| crystal | space group | case | experiment | functional | remark | result |
|---|---|---|---|---|---|---|
| VTa$_{2}$HfC$_{3}$ | #160 | - | - | MACE-MPA-0 (machine-learned potential) | - | formation enthalpy -0.61 eV atom⁻¹ |
| CuAgAl2Te4 | P1 | +2% biaxial strain in the (001) plane | - | r2SCAN meta-GGA | - | ΔE vs. the undeformed cell 6.063 meV per atom; average in-plane normal stress (+ tensile, − compressive) 1.661 GPa |
| Ga2SeSTe | Cc | +4.5% shear strain between [010] and [001] | - | PET-MAD-S 1.6 (machine-learned potential) | - | ΔE vs. the undeformed cell 3.931 meV per atom; shear stress 1.018 GPa |
| ZnAu$_{2}$Ba$_{2}$ | #12 | (001) in-plane biaxial strain of -1.6% | - | r2SCAN meta-GGA | - | calculated E$_{g}$ 0.00 eV |
| CoLu$_{3}$O | #167 | - | - | PET-OMat-S (machine-learned potential) | without LO-TO splitting | ω$_{max}$(Γ) 377 cm^-1 |
| Ni$_{3}$Pt$_{3}$Ti$_{2}$ | #47 | uniaxial strain ε = +1% along [010] | - | PET-OMat-S (machine-learned potential) | - | V/N 13.6 Å³ per atom |
| NiHf$_{2}$Si$_{2}$ | #12 | (001) in-plane biaxial strain of -2.4% | - | GGA-PBEsol | - | DOS within ~0.2 eV of E$_{F}$ 0.502 states/eV per atom; ΔE vs. the undeformed cell 18.10 meV per atom; average in-plane normal stress (+ tensile, − compressive) -8.411 GPa |
| CoTi$_{5}$ | #123 | - | - | HSEsol | - | V/N 15.6 Å³ per atom |
| Mn$_{2}$WVTa$_{4}$ | #123 | (001) in-plane biaxial strain of +2% | - | r2SCAN meta-GGA | - | DOS within ~0.2 eV of E$_{F}$ 0.721 states/eV per atom; ΔE vs. the undeformed cell 16.49 meV per atom; average in-plane normal stress (+ tensile, − compressive) 8.056 GPa |
| VCsCl$_{3}$ | #194 | +1.5% biaxial strain in (0001), no Poisson relaxation | - | M06-SX | doubtful: the run may have ended in a false, metastable or unconverged electronic or spin state | calculated E$_{g}$ 0.00 eV |
| A15 V3Si | Pm-3n | -0.75% uniaxial strain along [111] | unstrained V3Si (Pm-3n): a = 4.712 Å, density = 5.7 g/cm³ (298 K) | r2SCAN meta-GGA | - | lattice parameter along the a axis 4.679 Å; calculated density 5.866 g/cm3; mean nearest-neighbour (NN) spacing 2.409 Å; shortest Si–neighbor distance in the first coordination shell 2.615 Å; maximum distance from Si to its first-shell neighbors 2.616 Å; average lateral strain 0.268 % |
| PbCO$_{3}$ | #59 | P = 8 GPa | PbCO3 (Pnma) at ambient pressure: band gap = 4.4 eV | HSE06 hybrid DFT | - | calculated E$_{g}$ 4.96 eV |
| Ca$_{4}$Zn$_{2}$N$_{2}$BiSb | #123 | P4/mmm atomic arrangement with 0% mixed pairs | - | DFT-LDA | - | DOS within ~0.4 eV of E$_{F}$ 0.126 states/eV per atom |
| InSbTe$_{2}$ | #12 | P = 4 GPa | - | r2SCAN meta-GGA | - | calculated density 6.896 g/cm3; mean nearest-neighbour (NN) spacing 3.086 Å; shortest Te–neighbor distance in the first coordination shell 3.066 Å; relative change in volume ΔV/V$_{0}$ -21.67 % |
| Pb$_{3}$Ni$_{2}$IrLa$_{3}$ | #189 | (0001) in-plane biaxial strain of -1.5% | - | PET-MAD-S 1.6 (machine-learned potential) | - | ΔE vs. the undeformed cell 3.930 meV per atom; average in-plane normal stress (+ tensile, − compressive) -1.788 GPa |
| L12 Pt$_{3}$Ti | - | uniaxial strain ε = -2% along [110] | - | PBEsol+D3(BJ) | doubtful | DOS within ~0.2 eV of E$_{F}$ 0.459 states/eV per atom; ⟨v$_{F}$⟩ 2.579 10⁵ m/s |
| Cs$_{2}$SiF$_{6}$ | #225 | - | - | HSE06 hybrid DFT | - | CBM effective mass 0.52 m_0 |
| Ni$_{2}$Co$_{9}$Fe | #156 | - | - | r2SCAN meta-GGA | - | lowest zone-center optical phonon frequency (negative if imaginary) 15.43 cm^-1 |
| Sn$_{6}$S$_{2}$SeTe$_{3}$ | #47 | - | - | r2SCAN meta-GGA | - | formation enthalpy -0.26 eV atom⁻¹ |
| Pb5SnS5Se | Pm | -2% uniaxial strain along [100] | - | HSE06 hybrid DFT | - | lattice parameter along the a axis 7.212 Å; unit-cell parameter b 4.236 Å; cell length c 10.51 Å; calculated density 7.213 g/cm3; mean nearest-neighbour (NN) spacing 2.857 Å; shortest Se–neighbor distance in the first coordination shell 3.025 Å |
| PdTe6Br2 | P-1 | - | - | rev-vdW-DF2 | doubtful | lattice parameter along the a axis 4.191 Å |
| ordered In$_{0.25}$Ga$_{0.75}$Sb$_{0.5}$As$_{0.5}$ | #156 | - | - | PET-OMAD-S (machine-learned potential) | - | formation enthalpy -0.14 eV atom⁻¹ |
| WVB$_{2}$ | #38 | - | - | HSE06 hybrid DFT | - | calculated E$_{g}$ 0.00 eV |
| CdAg$_{2}$GeO$_{3}$Se | #8 | - | - | MACE-MPA-0 (machine-learned potential) | without LO-TO splitting | ω$_{max}$(Γ) 637 cm^-1 |
| Sr2CaHf3O9 | Pm | - | - | DFT-LDA | - | calculated smallest valence-to-conduction band gap at the same k-point 4.157 eV |
| AuPt | #221 | - | - | BEEF-vdW | - | V/N 17.3 Å³ per atom |
| MnGe$_{2}$ | #139 | - | - | r2SCAN meta-GGA | doubtful | V/N 15.6 Å³ per atom |
| ordered Hf$_{0.5}$Zr$_{0.5}$CoNiZn | #115 | - | - | PBEsol+SOC | - | DOS within ~0.2 eV of E$_{F}$ 0.761 states/eV per atom |
| GaAl3N2P2 | P3m1 | -1.5% biaxial strain in the (11-20) plane | - | r2SCAN meta-GGA | - | calculated E$_{g}$ 0.00 eV |
| Hf$_{2}$ZrSeS$_{5}$ | #8 | - | - | DFT-LDA | doubtful: it includes the strain energy of another functional's geometry | formation enthalpy -1.63 eV atom⁻¹ |
| Sn$_{3}$Hf$_{2}$S$_{10}$ | #12 | - | - | r2SCAN+D3(BJ) | - | calculated density 5.007 g/cm3; mean nearest-neighbour (NN) spacing 2.546 Å; lattice parameter along the a axis 13.38 Å; unit-cell parameter b 3.636 Å; cell length c 14.11 Å; lattice angle β of the conventional cell 92.56 ° |
| Nb2Se5 | C2/m | - | - | SCAN+rVV10 | - | DOS within ~0.4 eV of E$_{F}$ 0.357 states/eV per atom |